Computed values

At the transition-state theory on r²SCAN+rVV10 (no better than guessing on published processes) level, the initial uptake of tetrakis(dimethylamido)molybdenum with no inhibitor on clean molybdenum (110) versus OH-terminated amorphous HfO₂ (6.7 OH/nm²) (at 10 Pa precursor) (remark: this method missed its lab check on sticking probabilities; first steps on ideal surfaces, not a film's selectivity; one patch of a glass that a learned potential made; this approach missed its lab check on selectivity; uptake on Mo(110) may be too high) shows a log10 of the uptake rate on Mo(110) over that on HfO2 (150 °C) of 0.0, a log10 of the uptake rate on Mo(110) over that on HfO2 (250 °C) of 0.0 and a log10 of the uptake rate on Mo(110) over that on HfO2 (350 °C) of 0.2.